Crystal & Symmetry & System & Theory & Remark & Specific surface energy [J/m2] \\
\hline
TmBiTe3 & R3m & (11-20) surface & r2SCAN+U+rVV10 & - & 0.72 \\
Y₂Cu₃Si (1 1 1) & Pmm2 & - & r2SCAN & - & 1.20 \\
ScTi2PtN & I4/mcm & (100) surface & r2SCAN & - & 2.10 \\
IrSb (202̄1) & P6₃/mmc & - & r2SCAN & - & 1.04 \\
Au₂Ga₂TeS₃ (1 1 0) & C2 & - & r2SCAN & perhaps lowered by a distortion & 0.24 \\
YMgZn & P-62m & (20-21) surface & r2SCAN & - & 1.19 \\
InAsO₃ (123̄2) & R3m & - & r2SCAN & - & 0.84 \\
Hf₂Si (0 0 1) & I4/mcm & - & PBEsol & - & 2.47 \\
β-NaFeO2-type LiInS₂ (1 0 0) & - & - & r2SCAN+rVV10 & - & 0.68 \\
TmWC2 & Pnma & (001) surface & r2SCAN & - & 2.14 \\
Ca₂RhZn₃ (213̄1) & R3̄m & - & r2SCAN & - & 0.88 \\
Li3LaPd2 & P6/mmm & (10-11) surface & r2SCAN & - & 0.82 \\
CeIn₃ (1 1 0) & Pm3̄m & - & r2SCAN & - & 0.91 \\
TiV2O4 & Fd-3m & (100) surface & r2SCAN+U & - & 1.78 \\
AgCu2SbTe4 & I-42m & (105) surface & r2SCAN+rVV10 & perhaps lowered by a distortion & 0.46 \\
WAl31 & Pm-3m & (211) surface & r2SCAN & - & 1.11 \\